Simulation summary

At the rev-vdW-DF2 level, the band of the bend of OH bonded to Si (mixed with the Si-O stretch of OH bonded to Si; the higher in wavenumber of 2 such; one mode per cell) at the reacting site before the step O-HfCl3* + NH3 → O-HfCl2(NH2)* + HCl (earlier: HfCl4 binds at O-H and loses Cl as HCl) on α-cristobalite SiO2(101) with 4.9 single silanols per nm² (1.6 nm² cell) (remark: such values missed their lab check in r2SCAN+rVV10) shows a band position (harmonic approximation) of 895 cm^-1.

According to HSE06 hybrid DFT, Sc on Hf's site next to Ta on Hf's site in HfO2 (Pca21) (in its lowest form at each charge) (remark: not checked against measurements) has a defect relaxation volume for q = 0 of -2.9 Å^3, a slope of the defect formation energy versus biaxial strain in the (001) plane (tensile positive) for charge state 0 of 63 meV/% and a formation energy change per unit tensile strain under [100] uniaxial stress, defect charge 0 of 15 meV/%.